DFT results

According to GGA-PBEsol, UPd2Al3 [P6/mmm] (remark: not the ground state) has a C13 of 84.85 GPa, a C33 of 263.6 GPa, a C44 of 76.98 GPa, a maximum atom-resolved spin moment of 1.969 Bohr magnetons, a Poisson's ratio (Voigt–Reuss–Hill average) of 0.275 and a polycrystalline P-wave velocity of 5.140 km/s. In experiments on it, the ordered moment is 0.85 μB (hexagonal, for U).